First-principles data

Within r2SCAN, EuMgPb2 (space group #123) is found to have a mean Bader basin volume (Eu) of 21.6 Å³, a mean Bader basin volume (Mg) of 12.2 Å³ and a mean Bader basin volume (Pb) of 39.1 Å³.